{"compound": "AlPO4", "space_group": "P21", "method": "r2SCAN", "stiffness coefficient c44 [GPa]": 18.8, "stiffness coefficient c55 [GPa]": 24.6, "stiffness coefficient c66 [GPa]": 24.5, "stiffness coefficient c15 [GPa]": 9.1, "stiffness coefficient c25 [GPa]": 18.0, "stiffness coefficient c35 [GPa]": -5.1}